First-principles data

We ran DFT-r2SCAN on an interstitial O2 molecule in amorphous InGaZnO4 (cooled at 3 K/ps) (charge -2, as a peroxide ion, with O bonded to Zn at 1.95 Å, Zn at 2.11 Å, and O bonded to Ga at 1.96 Å, Zn at 2.09 Å) (remark: a learned potential made the glass) and found that its bond distance R_O–O is 1.497 Å, its highest harmonic frequency from a partial Hessian of the defect atoms only is 864 cm-1 and its mean Bader charge on those oxygen atoms is -0.71 e.